HgTe (space group Fm-3m), on the lattice of PbTe
functional: PBEsol
Fermi-level density of states: 0.832 states/eV per atom
mean magnitude of the group velocity on the Fermi surface: 6.051 10⁵ m/s

Ni2AlAs (space group Pmn21)
functional: PBE
remark: doubtful
Fermi-level density of states: 0.344 states/eV per atom

HfZrN₂ (space group P-6m2), on the lattice of HfTiN2
functional: PBE
Fermi-level density of states: 0.240 states/eV per atom

AuCuPd (space group P2/m)
functional: PBEsol
Fermi-level density of states: 0.331 states/eV per atom

Zr₂Nb₃C₂N₃ (space group Cm), +4.5% uniaxial strain along [100]
functional: PBEsol
Fermi-level density of states: 0.387 states/eV per atom
E_strained − E_unstrained: 25.27 meV/atom
uniaxial stress σ (positive in tension): 15.62 GPa

V₅CN₄ (space group I4/m)
functional: PBE
Fermi-level density of states: 0.769 states/eV per atom

WMoN2 (space group Pmm2), +4.5% biaxial strain in the (010) plane
functional: PBE
Fermi-level density of states: 0.572 states/eV per atom
mean magnitude of the group velocity on the Fermi surface: 4.828 10⁵ m/s
E_strained − E_unstrained: 74.31 meV/atom
average in-plane normal stress (+ tensile, − compressive): 24.15 GPa

HgPb₂Sn (space group Cm)
functional: AM05
Fermi-level density of states: 0.495 states/eV per atom
mean magnitude of the group velocity on the Fermi surface: 10.37 10⁵ m/s

InGaNAs (space group P3m1), +1.2% uniaxial strain along [1-100]
functional: PBEsol
Fermi-level density of states: 0.349 states/eV per atom
E_strained − E_unstrained: 0.572 meV/atom
uniaxial stress σ (positive in tension): 0.692 GPa

SnSiGe₂ (space group P3m1)
functional: LDA
Fermi-level density of states: 0.093 states/eV per atom

CuBiO2 (space group P4mm)
functional: PBE+D3
Fermi-level density of states: 0.184 states/eV per atom
mean magnitude of the group velocity on the Fermi surface: 5.312 10⁵ m/s

TaZn₂ (space group Fd-3m), +1% uniaxial strain along [111]
functional: PBE
Fermi-level density of states: 0.395 states/eV per atom
E_strained − E_unstrained: 0.932 meV/atom
uniaxial stress σ (positive in tension): 2.266 GPa

CoBN2 (space group P-6m2)
functional: r2SCAN+rVV10
Fermi-level density of states: 0.366 states/eV per atom
mean magnitude of the group velocity on the Fermi surface: 5.903 10⁵ m/s

Cu (space group Fm-3m)
functional: LDA
Fermi-level density of states: 0.290 states/eV per atom
mean magnitude of the group velocity on the Fermi surface: 11.11 10⁵ m/s

SnSSe (space group P-3m1), on the lattice of MoSSe
functional: LDA
Fermi-level density of states: 0.523 states/eV per atom

GaAs (space group P6₃/mmc)
functional: LDA
Fermi-level density of states: 0.391 states/eV per atom
mean magnitude of the group velocity on the Fermi surface: 8.555 10⁵ m/s
relative energy vs. the sphalerite-type polymorph: 315.8 meV/atom